DFT results

LaPdSb2 (P4/nmm)
functional: PBEsol
formation energy from the elements: -0.9 eV per atom

W2VSe6 (C2/m)
functional: r²SCAN+rVV10
remark: doubtful: it includes the strain energy of another functional's geometry
formation energy from the elements: -0.6 eV per atom

monoclinic ZrPt$_{2}$Se$_{6}$ (No. 12)
functional: HSE06
remark: doubtful: it includes the strain energy of another functional's geometry
formation energy from the elements: -0.8 eV per atom

monoclinic ordered MoSSe$_{0.5}$Te$_{0.5}$ (No. 11)
functional: PBEsol
formation energy from the elements: -0.7 eV per atom